DFT results

According to r2SCAN, an O atom (bonded to 1 Ga and 3 Zn; 3.12 Å from the defect) at an O vacancy (charge 0; the missing O was bonded to 1 In, 1 Ga and 2 Zn; nearest metals Zn at 1.6 Å, Zn at 1.7 Å, In at 2.2 Å, Ga at 2.4 Å and Zn at 2.8 Å) in amorphous In-Ga-Zn oxide (In:Ga:Zn = 1:3:6) (remark: not checked against measurements; a learned potential made the glass; with the core hole its sign may differ) has an initial-state O 1s core-level binding energy shift relative to the O average in the defect-free film of 0.27 eV and an initial-state O 1s core-level binding energy shift relative to the same atom in the defect-free structure of -0.04 eV.
According to r2SCAN, an O atom (bonded to 2 In and 1 Ga; to 3 In and 1 Ga without the defect; 2.87 Å from the defect) at an O vacancy with one H 4.6 Å away (charge +1; as H on metal; the missing O was bonded to 1 In and 3 Zn; the metals nearest to the vacant site are Zn at 1.9 Å, Zn at 2.3 Å, In at 2.6 Å, Zn at 2.9 Å and Ga at 3.2 Å) in amorphous phase of InGaZnO₄ (270 K/ps quench) (remark: not checked against measurements; a learned potential made the glass; includes a lasting rearrangement of the glass; without the cell's charged background, about 0.2 eV higher per unit of positive charge; with the core hole its sign may differ) has an initial-state O 1s core-level binding energy shift relative to the O average in the defect-free film of -0.16 eV and an initial-state O 1s core-level binding energy shift relative to the same atom in the defect-free structure of -0.55 eV.
According to r2SCAN, an O atom (bonded to 3 In; to 3 In and 1 Ga without the defect; 2.58 Å from the defect) at an O vacancy (charge +2; the missing O was bonded to 4 In; nearest metals In at 2.2 Å, In at 2.6 Å, In at 2.7 Å, In at 3.1 Å and In at 3.6 Å) in amorphous indium gallium zinc oxide with an atomic ratio of In:Ga:Zn = 3:1:1 (remark: not checked against measurements; a learned potential made the glass; without the cell's charged background, about 0.2 eV higher per unit of positive charge; with the core hole its sign may differ) has an initial-state O 1s core-level binding energy shift relative to the O average in the defect-free film of -0.56 eV and an initial-state O 1s core-level binding energy shift relative to the same atom in the defect-free structure of -0.62 eV.
At the r2SCAN level, an O atom (bonded to 1 In and 3 Zn; 3.34 Å from the defect) at an O vacancy with one H 4.2 Å away (charge -1; as H on metal; the missing O was bonded to 4 Zn; the metals nearest to the vacant site are Zn at 1.5 Å, Zn at 1.7 Å, In at 2.1 Å, Zn at 2.7 Å and Zn at 3.3 Å) in amorphous In-Ga-Zn oxide (In:Ga:Zn = 1:1:4) (remark: not checked against measurements; a learned potential made the glass; it may ionize in a larger cell; metals trap two of the electrons, and in HSE06 such forms are almost never as stable as charge +1; without the cell's charged background, about 0.2 eV higher per unit of positive charge; with the core hole its sign may differ) shows an initial-state O 1s core-level binding energy shift relative to the O average in the defect-free film of -0.27 eV and an initial-state O 1s core-level binding energy shift relative to the same atom in the defect-free structure of -0.06 eV.
According to r2SCAN, an O atom (bonded to 4 In and 1 Zn; 3.19 Å from the defect) at an O vacancy holding one H (charge +1; as H on metal; the missing O was bonded to 4 In; nearest metals In at 2.1 Å, In at 2.2 Å, In at 2.3 Å, In at 2.8 Å and In at 3.8 Å) in amorphous indium gallium zinc oxide with an atomic ratio of In:Ga:Zn = 4:1:1 (remark: not checked against measurements; a learned potential made the glass; without the cell's charged background, about 0.2 eV higher per unit of positive charge; with the core hole its sign may differ) has an initial-state O 1s core-level binding energy shift relative to the O average in the defect-free film of 0.33 eV and an initial-state O 1s core-level binding energy shift relative to the same atom in the defect-free structure of 0.08 eV.
At the r2SCAN level, an O atom (bonded to 2 In and 2 Zn; 3.37 Å from the defect) at interstitial H (charge +1; as a hydroxyl; nearest metals Zn at 2.3 Å, In at 2.7 Å, Zn at 2.8 Å, In at 2.9 Å and Zn at 3.0 Å) in a-InZnO (In:Zn = 1:2) (remark: not checked against measurements; a learned potential made the glass; includes a lasting rearrangement of the glass; without the cell's charged background, about 0.2 eV higher per unit of positive charge; with the core hole its sign may differ) shows an initial-state O 1s core-level binding energy shift relative to the O average in the defect-free film of 0.07 eV and an initial-state O 1s core-level binding energy shift relative to the same atom in the defect-free structure of -0.23 eV.
At the r2SCAN level, an O atom (bonded to 2 Ga and 2 Zn; to 2 Ga and 1 Zn without the defect; 3.16 Å from the defect) at an O vacancy holding one H (charge +1; as H on metal; the missing O was bonded to 2 In, 1 Ga and 1 Zn; nearest metals In at 2.0 Å, Zn at 2.1 Å, In at 2.4 Å, Ga at 3.0 Å and Ga at 3.3 Å) in amorphous indium gallium zinc oxide with an atomic ratio of In:Ga:Zn = 1:3:2 (remark: not checked against measurements; a learned potential made the glass; without the cell's charged background, about 0.2 eV higher per unit of positive charge; with the core hole its sign may differ) shows an initial-state O 1s core-level binding energy shift relative to the O average in the defect-free film of 0.58 eV and an initial-state O 1s core-level binding energy shift relative to the same atom in the defect-free structure of 0.27 eV.
According to r2SCAN, an O atom (neighbours Ga at 1.89 Å (which has 4 O), Ga at 1.91 Å (4 O), Ga at 2.01 Å (5 O); 1.68 Å from the defect) at an O vacancy (charge +2; the missing O was bonded to 3 Ga; nearest metals Ga at 1.6 Å, Ga at 2.0 Å, Ga at 2.1 Å, Ga at 3.6 Å and Ga at 3.6 Å) in amorphous Ga2O3 (remark: not checked against measurements; a learned potential made the glass; includes a lasting rearrangement of the glass; without the cell's charged background, about 0.2 eV higher per unit of positive charge; with the core hole its sign may differ) has an initial-state O 1s core-level binding energy shift relative to the O average in the defect-free film of 0.22 eV and an initial-state O 1s core-level binding energy shift relative to the same atom in the defect-free structure of 0.78 eV.